Simulation summary

| Compound | Space group | Case | Functional | Mean outward displacement of first-shell atoms from the defect site [Å] | Largest displacement magnitude among host-lattice atoms [Å] |
|---|---|---|---|---|---|
| AgGa2Al5 | No. 12 | neutral gallium vacancy (V_Ga), 32-atom host supercell | DFT-r2SCAN | -0.065 | 0.145 |